DFT results

LDA predicts that a sheet of niobium disulfide (bilayer, 180° twist, S above a hollow site) has a vacuum work function of 6.3 eV.

LDA predicts that a sheet of B2CTe (remark: doubtful) has a vacuum work function of 3.3 eV.

optB86b-vdW predicts that a sheet of TaS2 (two layers, turned 180°, S over a hollow) has a vacuum work function of 6.1 eV.

r²SCAN+D3(BJ) predicts that a sheet of MoSTe (bilayer, parallel stacking, Te over S) (remark: doubtful) has a vacuum work function of 6.0 eV.

r²SCAN+rVV10 predicts that a sheet of carbon (bilayer, parallel stacking, C above a hollow site) (remark: doubtful) has a vacuum work function of 4.3 eV.

PBE+D3 gives a sheet of AuInSe2 (two layers, turned 180°, Au over In) (remark: doubtful) a vacuum work function of 4.1 eV.